[DFT-r2SCAN] Zr3NbC4 [R-3m]: rms displacement along one axis at 298 K (Zr) = 0.049 Å, rms displacement along one axis at 298 K (Nb) = 0.059 Å, rms displacement along one axis at 298 K (C) = 0.060 Å
[DFT-r2SCAN] CaCdGe [P6̄2m, no. 189]: rms displacement along one axis at 298 K (Ca) = 0.097 Å, rms displacement along one axis at 298 K (Cd) = 0.105 Å, rms displacement along one axis at 298 K (Ge) = 0.091 Å
[r²SCAN+U] Li3MnO4 [Pmn21]: rms displacement along one axis at 298 K (Li) = 0.112 Å, rms displacement along one axis at 298 K (Mn) = 0.078 Å, rms displacement along one axis at 298 K (O) = 0.095 Å
[DFT-r2SCAN] D022 TaNi₃: rms displacement along one axis at 298 K (Ta) = 0.054 Å, rms displacement along one axis at 298 K (Ni) = 0.063 Å